DFT results

Ti3VFe4Sb4 (P-43m) / r2SCAN meta-GGA / volume 17.7 Å³/atom
AlCa₃DyO₁₂Ti₃ (Pc), (311̄) slab / r2SCAN meta-GGA / surface energy 1.39 J/m2
HfInS₅Sb (P2₁/m) / r2SCAN+rVV10 / energy of formation -0.97 eV/atom
As₂Cu₂S₃Zn (Amm2) / r2SCAN meta-GGA / shear modulus 30 GPa / Young's modulus 78 GPa
Fe₂O₉W₂ (Cmc2₁) / HSE06 hybrid DFT / theoretical least direct gap 3.26 eV / density 5.52 g/cm³ / energy above competing phases 42 meV/atom
Al₅Be₄In₄LiN₂₀Si₆ (Pc), (120) slab / r2SCAN meta-GGA (remark: may be polar) / surface energy 2.04 J/m2
BaCu3SbO5 (C2/m) / r2SCAN meta-GGA / density 5.90 g/cm³ / energy above competing phases 69 meV/atom / cohesive energy 4.45 eV/atom
chalcopyrite CdSb₂Sn / r2SCAN+rVV10 / density 5.72 g/cm³ / energy above competing phases -6 meV/atom / cohesive energy 2.63 eV/atom / states at Fermi level 0.00 per eV per atom
BFeMn (C2/m), (001) slab / r2SCAN meta-GGA / surface energy 2.33 J/m2
Al₂BaO₅Pd (C2) / r2SCAN meta-GGA / volume 14.8 Å³/atom
ThPH (P63/mmc), (10-10) surface / DFT-LDA / surface energy 1.35 J/m2
AsIr₂SbZr₂ (P4̄m2) / r2SCAN meta-GGA / density 10.48 g/cm³ / energy above competing phases 21 meV/atom / cohesive energy 6.24 eV/atom